Calculations on SrNi$_2$As$_2$ [I4/mmm] with GGA-PBEsol yield a heat of formation of -0.69 eV per atom.

Calculations on Fe$_4$Ni [I4/m] with EAM (force field) yield a V/N of 11.7 Å^3/atom.

Calculations on NaLiNb$_2$O$_6$ [R3] with LAK (remark: doubtful: it includes the strain energy of another functional's geometry) yield an energy relative to the composition-weighted average of LiNbO$_3$ and NaNbO$_3$ in their R-3 forms of 7.188 meV per atom.

With SevenNet-0 (machine-learned potential), we obtain for Sc$_2$In$_2$AlN$_5$ [Imm2] a softest optical mode frequency at q = 0 (negative if unstable) of -213.6 cm^-1.

Calculations on a (110)-oriented film of TiN (with a thickness of about 9 Å) with revPBE yield a workfunction of 2.89 eV.

With PET-OMat-S (machine-learned potential), we obtain for CrGeTe$_2$ [P-3m1] an arithmetic mean of the Voigt and Reuss shear moduli of 23.88 GPa, an aggregate Young's modulus Y (VRH) of 62.23 GPa, a Hill-averaged Poisson ratio of 0.303, a polycrystalline longitudinal elastic wave velocity v$_l$ of 3.722 km s⁻¹, a shear sound speed (polycrystalline) of 1.978 km s⁻¹ and a θ$_D$ from the mean sound velocity of 222.6 K.

With HSE, we obtain for a 2D form of CuI [P3m1] (1-layer) a calculated direct band gap of 3.373 eV. When bulk CuI (sphalerite, F-43m) is measured, the band gap is 2.95 eV (298 K, direct).

Calculations on a (0001) slab of alpha-quartz SiO$_2$ (film thickness 5.5 Å) with PBE+D3 yield an electron affinity of 4.65 eV. As measured, SiO2 (amorphous) has an electron affinity of 0.9 eV (298 K).

With r²SCAN, we obtain for a neutral $\mathrm{V_{Y}}$ center in YScO$_3$ [P-1] (periodic cell with 30 atoms) an average outward breathing displacement of the defect's nearest neighbours of 0.276 Å and a maximum host-atom displacement Δr$_{max}$ of 1.155 Å.

With GGA-PBE, we obtain for a (010) slab of Ga$_2$AlSbAs$_2$ [Imm2] (film thickness 6.3 Å) a surface energy per unit area of 0.56 J m-2.

Calculations on the (110) surface of ZrTaC2 [P4/mmm] (9.1 Å film) with r²SCAN (remark: doubtful: it includes the strain energy of another functional's geometry) yield a surface energy per unit area of 1.47 J m-2.

Calculations on MnCoNi2 [Pmmm] with MEAM (force field) (remark: not the ground state) yield an arithmetic mean of the Voigt and Reuss shear moduli of 72.24 GPa and an aggregate Young's modulus Y (VRH) of 191.4 GPa.

Calculations on a $\mathrm{Te_{Cl}}$ center (site 3 of 3) in Na$_4$AgCl$_5$ [C2/m] (substitution level 1/15) with DFT-LDA yield a net magnetic moment of the simulation cell (spin only) of 1 μB and a largest atomic spin magnetic moment of 0.196 μB.

With r2SCANh, we obtain for a (100) slab of HfSi$_4$C$_5$ [I-4] (film thickness 7.1 Å) (remark: doubtful: the step to a band edge, which was taken from another method's bands, may not hold here) an electron affinity of 4.95 eV.

Calculations on a (100) film of TiSi (about 10 Å thick, with C for the outermost Si) with DFT-LDA yield a calculated energy gap of 0.00 eV.

Calculations on normal spinel Mg$_2$SnO$_4$ with r²SCAN yield a V/N of 11.2 Å^3/atom.

Calculations on InGa2Al2P2As3 [Pm] with r²SCAN (remark: doubtful: it includes the strain energy of another functional's geometry) yield an energy relative to the composition-weighted average of Ga$_3$Al$_2$P$_2$As$_3$ and In$_3$Al$_2$P$_2$As$_3$ in their Cm forms of 3.222 meV per atom.

With GGA-PBEsol, we obtain for Ti$_2$SiGe [C2/m] a density of states N(E) averaged over approximately E$_F$ ± 0.2 eV of 0.566 states/eV per atom.

Calculations on a (001)-oriented film of Sn (~9 Å thick, outermost Sn replaced by As) with DFT-LDA yield a workfunction of 4.42 eV.

With r2SCAN+D3(BJ)-ATM+SOC, we obtain for a (110)-oriented film of HfSi$_2$ (~11 Å thick, outermost Hf replaced by Nb) a calculated energy gap of 0.00 eV.

Calculations on a neutral $\mathrm{V_{C}}$ center (site 3 of 3) in 6H-SiC [P6$_3$mc] (periodic cell with 48 atoms) with PBE0@PBE yield a calculated largest spacing between adjacent energy levels near the Fermi level of 1.084 eV. In the lab, undoped SiC (6H, P63mc) shows a band gap of 3.03 eV.

Calculations on NiClI [R3m] with PBE+D3(BJ) (remark: without LO-TO splitting) yield a highest-frequency Γ mode without LO–TO splitting of 223 cm^-1.

With GGA-PBEsol, we obtain for Ca6Ge2SO [C2/m] (remark: doubtful: the cell and its end members may not have kept one structure) an energy relative to the composition-weighted average of Ca$_3$GeO and Ca$_3$GeS in their Imma forms of 31.12 meV per atom.

With GGA-PBEsol, we obtain for the (11-20) surface of MgS2 [R-3m] (7.9 Å film) a ⟨d$_{NN}$⟩ of 2.235 Å, a separation of the film's two opposite outermost atomic planes of 6.125 Å and a minimum interatomic distance of 2.090 Å.

With SevenNet-0 (machine-learned potential), we obtain for CuOsO3 [R-3c] a single-crystal elastic constant C44 of 44.12 GPa.

Calculations on CaBeZnGe$_2$ [P4/nmm] with PET-MAD-S 1.6 (machine-learned potential) (remark: without LO-TO splitting) yield a highest-frequency Γ mode without LO–TO splitting of 536 cm^-1.

Calculations on a (110) slab of RuNi [P4/mmm] (film thickness 9.1 Å) with r²SCAN yield a workfunction of 4.88 eV.

Calculations on the (110) surface of Sn2F3I [Cmcm] (8.1 Å film) with r²SCAN yield a calculated energy gap of 3.14 eV.

Calculations on Al$_3$GaSb$_2$As$_2$ [Cmm2] with revPBE yield a calculated energy gap of 0.44 eV.

With MACE-MPA-0 (machine-learned potential), we obtain for In substituting for Zn in CdMg2ZnO4 [Amm2] (1 in 4) a substitutional energy of 0.35 eV.

Calculations on a nanosheet of GeBiSbTe4 with HSE yield a calculated energy gap of 1.24 eV.

Calculations on a (111) slab of Rh [Fm-3m] (film thickness 10.9 Å) with revPBE (remark: doubtful: the k-mesh, or the interpolation on it, may be too coarse) yield a density of states N(E) averaged over approximately E$_F$ ± 0.2 eV of 1.528 states/eV per atom.